Simulation summary

- TiPBr in P3m1, trigonal, ε_biax = -1% in the (0001) plane: PBE+D3(BJ) strain component in the direction normal to (0001) 0.325 %